Simulation summary

crystal; symmetry; method; magnetic moment [μB per atom]
Y5Gd3Ba4O15; Pm, #6; r2SCAN; 0.00